Simulation summary

A neutral nitrogen self-interstitial in ordered Ga0.5Al0.5N [C222, orthorhombic] (under -1.5% of biaxial strain in the (110) plane ({100} on the underlying cubic axes), 32-atom cell) was studied in GGA-PBEsol, where its total magnetization of the cell equals 1 Bohr magnetons and its largest single-site spin moment (m_max) equals 0.283 Bohr magnetons.
The (111) surface of CeSn3 [Pm-3m] (8.2 Å film) was studied in GGA-PBE, where its mean NN distance equals 3.277 Å, its film thickness measured between the outermost atomic centers equals 5.618 Å and its shortest interatomic distance equals 3.194 Å.
The (100) face of tetragonal LaOCl (6.2 Å film) was studied in r²SCAN, where its VBM depth below vacuum equals 5.60 eV.
Within GGA-PBE, the (110) surface of Li3In [Fm-3m] (9.4 Å film) is found to have a work function of 3.60 eV.
Within optB88-vdW, SrCa3O4 [C2/m] (remark: doubtful) is found to have an electron effective mass of 0.55 mₑ.
Within LAK, Cl substituting for N (next to 4 Hf and 2 Ti) in HfTiN2 [P4/mmm] (under +2% of biaxial strain in the (001) plane, 1 in 16) is found to have an electronic density of states near the Fermi level (within about 0.4 eV) of 0.405 states/eV per atom.
Within MACE-MPA-0 (machine-learned potential), ordered Sn0.5Si0.5 [Imm2, orthorhombic] is found to have an E_form of 0.21 eV atom⁻¹.
The (11-20) face of wurtzite CdSe [P63mc, hexagonal] (6.4 Å film) was studied in HSE06@PBE, where its EA equals 3.88 eV. When CdSe (wurtzite, P63mc) is measured, the electron affinity is 4.95 eV (300 K).
A sheet of Bi3SbSe2Te4 was studied in revPBE (remark: doubtful), where its EA equals 4.28 eV.
Within DFT-LDA, the (110) surface of Mo2CoNi [Pmmm] (6.5 Å film) is found to have a work function of 5.38 eV.
Ti2TaWSi4 [Pmm2, orthorhombic] was studied in GGA-PBEsol, where its mean atomic volume equals 14.8 Å³/atom.
A film with its surfaces parallel to the (111) planes of Ni3Fe (about 8 Å thick) was studied in GGA-PBEsol, where its electronic density of states near the Fermi level (within about 0.2 eV) equals 0.859 states/eV per atom and its largest single-site spin moment (m_max) equals 2.962 Bohr magnetons.
CuInPI [I212121, orthorhombic] was studied in r²SCAN+D3(BJ)+SOC, where its calculated widest band gap in the vicinity of the Fermi level equals 0.527 eV and its calculated energy separation between the highest filled and lowest empty states equals 0.527 eV.
Within GGA-PBEsol, the (110) surface of CoNiSe4 [P2/m] (8.7 Å film) is found to have a mean NN distance of 2.332 Å, a film thickness measured between the outermost atomic centers of 7.096 Å and a shortest interatomic distance of 2.264 Å.
Within GGA-PBE, an arsenic-for-germanium substitution in ordered TiSi0.5Ge0.5 [P-6m2, hexagonal] (12.5% As) (remark: doubtful: the average over energy may be far from the value at the Fermi level itself, and can even change the other way) is found to have an electronic density of states near the Fermi level (within about 0.4 eV) of 0.587 states/eV per atom.
Sc6InSnC2 [Fm-3m, cubic] was studied in PET-OMat-S (machine-learned potential), where its polycrystalline transverse sound velocity equals 4.155 km/s and its θ_D from the mean sound velocity equals 512.5 K.